{"formula": "monoclinic TiGa₂Sn₂", "sg": "P2", "xc": "r2SCAN meta-GGA", "crystal density [g/cm³]": 6.04, "decomposition energy ΔEd (compound minus competing phases) [meV per atom]": 104, "cohesive energy Ec [eV atom⁻¹]": 3.56, "Fermi-level density of states [per eV per atom]": 0.35}